Simulation summary

Within rev-vdW-DF2, an ordered monolayer of the amine C10H6F17N (R-NH2 → RNH2*, R = 1H,1H,2H,2H-perfluorodecyl) on unmodified iridium (111) (3.14 molecules/nm², 2 per cell) (remark: this kind of calculation missed its lab check; such changes were mostly too negative) is found to have a change in work function on coating of -1.69 eV.

An ordered monolayer of the carboxylic acid C12H25NO2 (R-COOH → RCOO* + ½ H2, R = 11-aminoundecyl) on bare TiN(100) (3.2 molecules per nm², 2 per cell) was studied in rev-vdW-DF2 (remark: this kind of calculation missed its lab check; such changes were mostly too negative), where its change in work function on coating equals 0.31 eV.

Within r2SCAN+rVV10 on rev-vdW-DF2 geometries, an ordered monolayer of the thiol C18H38S (R-SH → RS* + ½ H2, R = octadecyl) on unmodified aluminum (111) (3.63 molecules/nm², 1 per cell) (remark: this kind of calculation missed its lab check; such changes were mostly too negative; a thicker slab binds a little more weakly) is found to have a change in work function on coating of -0.94 eV.

Within r2SCAN+rVV10 on rev-vdW-DF2 geometries, an ordered monolayer of the amine C12H27N (R-NH2 → RNH2*, R = dodecyl) on bare Rh(111) (5.36 molecules per nm², 1 per cell) (remark: this kind of calculation missed its lab check; such changes were mostly too negative) is found to have a change in work function on coating of -3.41 eV.

An ordered monolayer of the carboxylic acid C13H26O2 (R-COOH → RCOO* + H*, R = dodecyl, H* on a surface anion) on bare rutile TiO2(110) (5.23 molecules per nm², 2 per cell) was studied in optB88-vdW on rev-vdW-DF2 geometries (remark: this kind of calculation missed its lab check; sensitive to the slab's thickness; such changes were mostly too negative; not every molecule is bonded to the surface; protons moved, so the layer isn't quite the equation's product), where its change in work function on coating (the step in the vacuum level, with no band bending) equals -1.98 eV.

An ordered monolayer of the sulfonic acid C4H10O3S (R-SO3H → RSO3* + H*, R = butyl, H* on a surface anion) on pristine AlN(10-10) (2.59 molecules/nm², 2 per cell) was studied in r2SCAN+rVV10 on rev-vdW-DF2 geometries (remark: this kind of calculation missed its lab check; such changes were mostly too negative), where its change in work function on coating (the step in the vacuum level, with no band bending) equals -0.34 eV.

An ordered monolayer of the carboxylic acid C7H5F9O2 (R-COOH → RCOO* + ½ H2, R = 1H,1H,2H,2H-perfluorohexyl) on bare Pt(111) (2.5 molecules per nm², 1 per cell) was studied in rev-vdW-DF2 (remark: this kind of calculation missed its lab check; such changes were mostly too negative), where its change in work function on coating equals -0.17 eV.

Within rev-vdW-DF2, an ordered monolayer of the carboxylic acid C7HF5O2 (R-COOH → RCOO* + ½ H2, R = pentafluorophenyl) on unmodified silver (111) (3.97 molecules/nm², 2 per cell) (remark: this kind of calculation missed its lab check; such changes were mostly too negative) is found to have a change in work function on coating of 1.05 eV.

Within rev-vdW-DF2, an ordered monolayer of the carboxylic acid C13H26O2 (R-COOH → RCOO* + H*, R = dodecyl, H* on a surface anion) on adsorbate-free α-Al2O3(1-102) (4.11 molecules/nm², 1 per cell) (remark: this kind of calculation missed its lab check; such changes were mostly too negative) is found to have a change in work function on coating (the step in the vacuum level, with no band bending) of -1.42 eV.